Calculated properties

Within r2SCAN+rVV10//rev-vdW-DF2, the reaction Al(CH3CH(CH2)CH3)Cl2* → Al(CH3CH(CH2)CH3)Cl* + Cl* on Al-terminated RuAl(100) (remark: this method puts whole depositions too far uphill) is found to have a reaction energy (each species adsorbed separately) of 0.63 eV.

the reaction CH₃C(O)O* + O* → CH₂C(O)O* + OH* on the Mo(111) surface was studied in RPBE//rev-vdW-DF2 (remark: not checked against measurements), where its reaction energy (each species adsorbed separately) equals 0.27 eV.